{"compound": "TiCdCu2S2Se2", "space_group": "Fmm2, orthorhombic", "method": "PET-OMat-S+D3(BJ) (machine-learned potential)", "lowest optical phonon frequency at Γ (imaginary shown as negative) [1/cm]": 46.55}
{"compound": "Sn3Si5GeC3", "space_group": "Cm, monoclinic", "system": "(001)-plane biaxial strain: +3%, cell clamped out of plane", "method": "DFT (PBEsol)", "lowest optical phonon frequency at Γ (imaginary shown as negative) [1/cm]": 96.25}
{"compound": "Sn2Co2ZrLa", "space_group": "P-3m1, trigonal", "method": "DFT (PBEsol)", "density of states within about 0.2 eV of the Fermi energy [states/eV per atom]": 0.579, "Voigt–Reuss–Hill shear modulus [GPa]": 57.16, "aggregate Young's modulus Y (VRH) [GPa]": 144.0, "C11 [GPa]": 203.7, "C12 [GPa]": 71.46, "C13 [GPa]": 61.21}
{"compound": "Zn2AgHf", "space_group": "Immm, orthorhombic", "method": "r2SCAN meta-GGA", "atomic volume [Å3/atom]": 16.3}
{"compound": "Ga2PdAgTi2", "space_group": "P-6m2, hexagonal", "method": "vdW-DF3-opt1", "atomic volume [Å3/atom]": 15.4}
{"compound": "K2NiF4-type ZrBa2O4", "system": "shear strain of +4.5% between the [110] and [001] directions", "method": "WC", "energy relative to the unstrained structure [meV/atom]": 5.058, "tangential stress [GPa]": 2.170}
{"compound": "BaSrNi2Si2", "space_group": "Imma", "method": "DFT (PBEsol)", "compression modulus [GPa]": 27}
{"compound": "Pb3SnS3Se", "space_group": "R3m, rhombohedral", "method": "PET-MAD-S 1.6 (machine-learned potential)", "remark": "without LO-TO splitting", "highest Γ-point phonon frequency [1/cm]": 238}